DFT results

At the GGA-PBEsol level, SnPb$_3$STe$_3$ (space group R3m, #160) (-1% [0001] uniaxial strain) shows a volume of 30.6 Å³/atom.
At the GGA-PBEsol level, CsTaOBrCl3 (space group P1) (remark: doubtful) shows a mean electron effective mass of 2.11 m_e.
At the GGA-PBEsol level, InAl$_6$P$_7$ (indium aluminum phosphide) (space group R3m, #160) shows a lowest optical phonon at the zone centre (negative if imaginary) of 43.29 cm⁻¹, a mean electronic relative permittivity of 8.612 and a long-wavelength refractive index (mean over directions) of 2.935.
At the GGA-PBEsol level, CsMg$_4$P$_3$ (cesium magnesium phosphide) (space group P4/mmm, #123) (remark: without LO-TO splitting) shows a highest zone-center phonon frequency of 358 cm-1.
At the PET-OMat-S (machine-learned potential) level, W$_3$Sn intermetallic (space group Pm-3n, #223) shows a volume of 17.1 Å³/atom.
At the HSE level, Ga$_5$AlN$_6$ (gallium aluminum nitride) (space group P3m1, #156) (remark: doubtful: it includes the strain energy of another functional's geometry) shows a formation energy of -0.70 eV/atom.
According to LDA, K2Na2MgZn3P4 (space group Fmm2) has a theoretical band gap of 0.70 eV.
At the PET-OMat-S+D3(BJ) (machine-learned potential) level, Sn7GeAs8Se8 (space group P2) (remark: without LO-TO splitting) shows a highest zone-center phonon frequency of 276 cm-1.